DFT-LDA run on Ti₃Ni₂Zn₃ (P6̄2m) finished: mean density of states in a window of roughly ±0.2 eV centred on EF = 0.864 states/eV per atom
HSE06 hybrid DFT run on Sn₄Si₃C (P3m1), ε_biax = +2.25% in the (0001) plane finished: mean density of states in a window of roughly ±0.2 eV centred on EF = 0.074 states/eV per atom, strain energy Es = 11.79 meV per atom, average in-plane stress (σxx + σyy)/2 (tensile > 0) = 3.344 GPa
HSE06 hybrid DFT run on Y4Ru3In (P4/mmm) finished: mean density of states in a window of roughly ±0.2 eV centred on EF = 0.444 states/eV per atom
r²SCAN+rVV10 run on CuInSn (P4/nmm) finished: mean density of states in a window of roughly ±0.2 eV centred on EF = 0.378 states/eV per atom